We ran rev-vdW-DF2 on an ordered monolayer of the thiol C12H26S (R-SH → RS* + ½ H2, R = dodecyl) on bare Cu(100) surface (areal density 4.51 nm⁻², 2-molecule supercell) (remark: this kind of calculation missed its lab check; without the metal adatoms that real thiolates bind; such tilts were far too large) and found that its tail tilt ⟨θ⟩ from the surface normal is 37 degrees.

We ran rev-vdW-DF2 on an ordered monolayer of the thiol C4H10S (R-SH → RS* + H*, R = butyl, H* on a surface anion) on adsorbate-free anatase TiO₂(101) (areal density 5.17 nm⁻², 2-molecule supercell) (remark: this kind of calculation missed its lab check; such tilts were far too large; protons moved, so the layer isn't quite the equation's product) and found that its tail tilt ⟨θ⟩ from the surface normal is 21.5 degrees.